DFT results

[r2SCAN+rVV10] C13H14Br2 (#2): average C Bader charge = -0.05 e, average H Bader charge = 0.05 e, average Br Bader charge = -0.08 e
[r2SCAN] KNa2RhH6 (#164): electron eff. mass (ab plane) = 0.71 m_e, effective electron mass in the c direction = 0.58 m_e